{"compound": "amorphous InGaZnO4", "system": "In atom (bonded to 6 O; 2.71 Å from the defect) at interstitial H (charge +1; as a hydroxyl; nearest metals In at 2.5 Å, In at 2.7 Å, In at 2.7 Å, Ga at 2.7 Å and Ga at 2.8 Å)", "method": "HSE06 on r2SCAN geometries", "remark": "such values missed their lab check, which had only other elements; a learned potential made the glass", "quadrupole coupling C_Q of ¹¹⁵In [MHz]": 108}